Calculated properties

| formula | space group | case | functional | remark | defect formation energy [eV] |
|---|---|---|---|---|---|
| SnPt6Ti | P4/mmm, no. 123 | V_{Ti}^{×}, 32 atoms per supercell, pure elements as reference | r2SCAN+D3(BJ)+SOC | doubtful: it includes the strain energy of another functional's geometry | 4.3 |